Sr5GeTe3 (#63) was studied in HSE06 hybrid DFT, where its calculated band gap E_g equals 0.6 eV.
AuInO2 (#166) was studied in r2SCANh, where its calculated band gap E_g equals 1.0 eV.
Li2BeO2 (#72) was studied in GW (G0W0@r2SCAN), where its calculated band gap E_g equals 9.1 eV.
Ti2TaFe6AlSi2 (Immm) was studied in HSE06 hybrid DFT, where its calculated band gap E_g equals 1.9 eV.